Computed values

We ran r²SCAN on F at an interstitial site in amorphous In-Ga-Zn oxide (In:Ga:Zn = 3:2:1 at. ratio) (charge state -1, F⁻ ion bound to Ga (1.93 Å), In (2.29 Å) and In (2.58 Å)) (remark: a learned potential made the glass) and found that its highest harmonic vibrational frequency of the defect atoms (host fixed) is 422 cm-1 and its Bader charge on that F atom is -0.80 e. We ran PBE0-D3(BJ)/SMD//B3LYP-D4 with 12 explicit outer waters on the aqueous equilibrium [Zn(H2O)6]²⁺ + C4H4O6²⁻ ⇌ [Zn(C4H4O6)(H2O)5] + H2O (ligand, in any protonation state: L-tartrate) (remark: the same calculation in ωB97M-V/SMD missed its lab check; the method's mean absolute error on like measurements is 2.2 log units) and found that its log K for binding at 25 °C is 6.5.